We ran r²SCAN+D3(BJ) on Ag₈Ge₄Hg₄PS₁₅ (Cm) (remark: doubtful) and found that its computed maximum gap around the Fermi energy is 0.214 eV.
We ran PBE0 on a neutral Zn vacancy (site 3 of 6) in MgZn6O7 (R3m) (42-atom cell) (remark: doubtful: the run may have ended in a false, metastable or unconverged electronic or spin state) and found that its computed maximum gap around the Fermi energy is 1.107 eV.
When Si replacing Cu in 2H-CuO₂Y (1 out of 8) is calculated with PBEsol (remark: doubtful), the computed maximum gap around the Fermi energy is 0.834 eV. In experiments on undoped CuO2Y (phase not stated), the optical gap is 3.5 eV.
We ran DD-RSH-CAM on tetragonal PbTiO3 (P4mm) and found that its computed maximum gap around the Fermi energy is 3.822 eV and its computed highest occupied to lowest unoccupied eigenvalue gap is 3.822 eV.
We ran DD-PBE0 on Ba3ZrTi2O9 (Amm2) and found that its computed maximum gap around the Fermi energy is 4.524 eV and its computed highest occupied to lowest unoccupied eigenvalue gap is 4.524 eV.
We ran HSE06 on Ti replacing Fe in FeK₂O₄Tl (I4̄) (1 out of 4) (remark: not the ground state; doubtful: the moment doesn't fit the electron count, so bands are partly filled on this k-mesh) and found that its computed maximum gap around the Fermi energy is 1.898 eV, its computed highest occupied to lowest unoccupied eigenvalue gap is 0.000 eV, its total magnetic moment per cell is 14.25 μB and its largest single-site spin moment (m_max) is 4.063 μB.
We ran r2SCAN on a neutral S-on-P antisite in a sheet of CaPS3 (40-atom cell) and found that its computed maximum gap around the Fermi energy is 1.418 eV and its computed highest occupied to lowest unoccupied eigenvalue gap is 0.842 eV.
We ran TM on Ge replacing O in calcium oxide (CaO) (doped with 6.25% germanium) (remark: doubtful) and found that its computed maximum gap around the Fermi energy is 1.267 eV. Experiment gives undoped CaO (rocksalt, Fm-3m) a band gap of 6.9 eV.
We ran TM on SrP4 (P-1) and found that its computed maximum gap around the Fermi energy is 0.279 eV and its computed highest occupied to lowest unoccupied eigenvalue gap is 0.279 eV.
We ran LDA on F replacing O (site 1 of 3) in magnesium oxide (MgO) (Ibam) (1 out of 24) and found that its computed maximum gap around the Fermi energy is 2.987 eV and its computed highest occupied to lowest unoccupied eigenvalue gap is 0.000 eV. Measurements on undoped MgO (Fm-3m) find a band gap of 7.6 eV.
When Si substituting for Li in ferroelectric LiNbO3 (R3c) (12.5% Si) is calculated with HISS, the computed maximum gap around the Fermi energy is 3.436 eV, the computed highest occupied to lowest unoccupied eigenvalue gap is 1.965 eV, the total magnetic moment per cell is 3 μB and the largest single-site spin moment (m_max) is 0.495 μB. In experiments on undoped LiNbO3 (R3c), the optical gap is 3.68 eV (direct, stoichiometric composition).
We ran r²SCAN+D3(BJ) on C substituting for P in BeGePAs (Cc) (1 in 8) and found that its computed maximum gap around the Fermi energy is 0.877 eV and its computed highest occupied to lowest unoccupied eigenvalue gap is 0.000 eV.
We ran DD-r²SCANH on AlAs₃BGa (Cm) and found that its computed maximum gap around the Fermi energy is 1.394 eV and its computed highest occupied to lowest unoccupied eigenvalue gap is 1.394 eV.
We ran HSE06 on Pb₆S₂Se₃Te (P1̄) and found that its computed maximum gap around the Fermi energy is 0.727 eV and its computed highest occupied to lowest unoccupied eigenvalue gap is 0.727 eV.
We ran TASK on As replacing Te in Cd₄HgSeTe₄ (I4̄) (1 out of 12) and found that its computed maximum gap around the Fermi energy is 1.379 eV and its computed highest occupied to lowest unoccupied eigenvalue gap is 0.000 eV.
We ran HSE06 on Pb substituting for Si (site 4 of 5) in SnSi7Ge8 (Pmm2) (1 in 14) and found that its computed maximum gap around the Fermi energy is 0.694 eV and its computed highest occupied to lowest unoccupied eigenvalue gap is 0.694 eV.